Within LAK ΔSCF on r2SCAN geometries, an O atom (neighbours Ga at 1.89 Å (which has 5 O), Zn at 1.94 Å (4 O), Zn at 1.95 Å (4 O); 2.92 Å from the defect) at interstitial H (charge -1; as H on metal; nearest metals Zn at 1.6 Å, Zn at 1.7 Å, In at 2.3 Å, Ga at 3.3 Å and Zn at 3.5 Å) in a-InGaZnO4 at a low density of 5.53 g/cm³ (remark: not checked against measurements; a learned potential made the glass; usually not the lowest form at this charge; without the cell's charged background, about 0.2 eV higher per unit of positive charge) is found to have an O 1s chemical shift in binding energy, referenced to the average of all O sites in the defect-free film of -0.37 eV.